compound  theory  interfacial work of separation [J m⁻²]  d_min (film–substrate) [Å]  interface dipole barrier [eV]
Fm-3m PbS(100) on P42/mnm MgF2(100)  r2SCAN+rVV10  0.255  3.03  -0.165
tetragonal Ba3In2O6(001) grown on hexagonal LaSeF(10-10)  r2SCAN+rVV10  0.963  2.32  -1.28